Within r²SCAN, interstitial Ag in wurtzite GaN in P63mc (remark: this charge state isn't settled) is found to have a minimum Ag–N interatomic distance in charge state +2 of 2.07 angstrom.